With r²SCAN+SOC, we obtain for holes in Yb4Mg4Fe3H22 (space group P-43m) (remark: The undoped crystal's own electrons and holes change the coefficient by 10 μV/K or more up to 10²¹ per cm³ at 300 K, up to 10²¹ at 600 K and up to 10²¹ at 900 K, and the second set's often at heavier doping and lower temperature too. Those values, of which some even have their sign reversed, hang on the gap, and on giving electrons and holes the same relaxation time. r2SCAN can close a real gap. HSE06 gives these bands a gap of 1.35 eV; The holes are so heavy that they may hop rather than move in bands, which the calculation assumes) a 300 K Seebeck coefficient when doped to 1e+18 carriers per cubic centimeter of -102 μV K⁻¹, a 300 K Seebeck coefficient when doped to 1e+19 carriers per cubic centimeter of -102 μV K⁻¹, a 300 K Seebeck coefficient when doped to 1e+20 carriers per cubic centimeter of -104 μV K⁻¹ and a 300 K Seebeck coefficient when doped to 1e+21 carriers per cubic centimeter of -119 μV K⁻¹.

With HSE06+SOC, we obtain for holes in SrGa2O(BO3)2 (space group R32) (remark: The holes are so heavy that they may hop rather than move in bands, which the calculation assumes) a 300 K Seebeck coefficient when doped to 1e+18 carriers per cubic centimeter of 810 μV K⁻¹, a 300 K Seebeck coefficient when doped to 1e+19 carriers per cubic centimeter of 611 μV K⁻¹, a 300 K Seebeck coefficient when doped to 1e+20 carriers per cubic centimeter of 413 μV K⁻¹ and a 300 K Seebeck coefficient when doped to 1e+21 carriers per cubic centimeter of 212 μV K⁻¹.

Calculations on mobile electrons in lacroixite (NaAl(PO₄)F) with HSE06+SOC yield a 300 K Seebeck coefficient when doped to 1e+18 carriers per cubic centimeter of -398 μV K⁻¹, a 300 K Seebeck coefficient when doped to 1e+19 carriers per cubic centimeter of -207 μV K⁻¹ and a 300 K Seebeck coefficient when doped to 1e+20 carriers per cubic centimeter of -65 μV K⁻¹.

With HSE06+SOC, we obtain for holes in ZnIn2TeS3 (space group P1) a 300 K Seebeck coefficient when doped to 1e+18 carriers per cubic centimeter of 461 μV K⁻¹, a 300 K Seebeck coefficient when doped to 1e+19 carriers per cubic centimeter of 270 μV K⁻¹, a 300 K Seebeck coefficient when doped to 1e+20 carriers per cubic centimeter of 122 μV K⁻¹ and a 300 K Seebeck coefficient when doped to 1e+21 carriers per cubic centimeter of 54 μV K⁻¹.

With HSE06+SOC, we obtain for mobile electrons in Ag₄Hg₃Sn₂Se₉ (space group No. 1) a 300 K Seebeck coefficient when doped to 1e+18 carriers per cubic centimeter of -257 μV K⁻¹, a 300 K Seebeck coefficient when doped to 1e+19 carriers per cubic centimeter of -99 μV K⁻¹ and a 300 K Seebeck coefficient when doped to 1e+20 carriers per cubic centimeter of -27 μV K⁻¹.

With HSE06+SOC, we obtain for positive charge carriers (holes) in ZrAs₂O₇ (zirconium pyroarsenate) (space group No. 15) a 300 K Seebeck coefficient when doped to 1e+18 carriers per cubic centimeter of 684 μV K⁻¹, a 300 K Seebeck coefficient when doped to 1e+19 carriers per cubic centimeter of 486 μV K⁻¹, a 300 K Seebeck coefficient when doped to 1e+20 carriers per cubic centimeter of 290 μV K⁻¹ and a 300 K Seebeck coefficient when doped to 1e+21 carriers per cubic centimeter of 116 μV K⁻¹.

Calculations on mobile electrons in RbVO₂(SO₄)·3H₂O (space group No. 4) with HSE06+SOC (remark: The electrons are so heavy that they may hop rather than move in bands, which the calculation assumes) yield a 300 K Seebeck coefficient when doped to 1e+18 carriers per cubic centimeter of -753 μV K⁻¹, a 300 K Seebeck coefficient when doped to 1e+19 carriers per cubic centimeter of -555 μV K⁻¹, a 300 K Seebeck coefficient when doped to 1e+20 carriers per cubic centimeter of -357 μV K⁻¹ and a 300 K Seebeck coefficient when doped to 1e+21 carriers per cubic centimeter of -160 μV K⁻¹.

With HSE06+SOC, we obtain for positive charge carriers (holes) in matlockite-type barium hydride chloride a 300 K Seebeck coefficient when doped to 1e+18 carriers per cubic centimeter of 666 μV K⁻¹, a 300 K Seebeck coefficient when doped to 1e+19 carriers per cubic centimeter of 468 μV K⁻¹, a 300 K Seebeck coefficient when doped to 1e+20 carriers per cubic centimeter of 273 μV K⁻¹ and a 300 K Seebeck coefficient when doped to 1e+21 carriers per cubic centimeter of 106 μV K⁻¹.

With r²SCAN+SOC, we obtain for mobile electrons in Cu₂ZnSiTeS₃ (space group No. 8) a 300 K Seebeck coefficient when doped to 1e+18 carriers per cubic centimeter of -324 μV K⁻¹, a 300 K Seebeck coefficient when doped to 1e+19 carriers per cubic centimeter of -156 μV K⁻¹ and a 300 K Seebeck coefficient when doped to 1e+20 carriers per cubic centimeter of -71 μV K⁻¹.

Calculations on positive charge carriers (holes) in InF₃ (indium(III) fluoride) (space group No. 221) with r²SCAN+SOC yield a 300 K Seebeck coefficient when doped to 1e+18 carriers per cubic centimeter of 849 μV K⁻¹, a 300 K Seebeck coefficient when doped to 1e+19 carriers per cubic centimeter of 650 μV K⁻¹, a 300 K Seebeck coefficient when doped to 1e+20 carriers per cubic centimeter of 452 μV K⁻¹ and a 300 K Seebeck coefficient when doped to 1e+21 carriers per cubic centimeter of 254 μV K⁻¹.

With HSE06+SOC, we obtain for electrons in Ba3InRhO6 (space group R-3c) a 300 K Seebeck coefficient when doped to 1e+18 carriers per cubic centimeter of -390 μV K⁻¹, a 300 K Seebeck coefficient when doped to 1e+19 carriers per cubic centimeter of -201 μV K⁻¹ and a 300 K Seebeck coefficient when doped to 1e+20 carriers per cubic centimeter of -67 μV K⁻¹.

Calculations on positive charge carriers (holes) in NiSiTe (space group No. 29) with r²SCAN+SOC (remark: The undoped crystal's own electrons and holes change the coefficient by 10 μV/K or more up to 10²¹ per cm³ at 300 K, up to 10²¹ at 600 K and up to 10²¹ at 900 K, and the second set's often at heavier doping and lower temperature too. Those values hang on the overlap, and on giving electrons and holes the same relaxation time. r2SCAN can close a real gap. HSE06 gives these bands no gap) yield a 300 K Seebeck coefficient when doped to 1e+18 carriers per cubic centimeter of 41 μV K⁻¹, a 300 K Seebeck coefficient when doped to 1e+19 carriers per cubic centimeter of 41 μV K⁻¹, a 300 K Seebeck coefficient when doped to 1e+20 carriers per cubic centimeter of 44 μV K⁻¹ and a 300 K Seebeck coefficient when doped to 1e+21 carriers per cubic centimeter of 48 μV K⁻¹.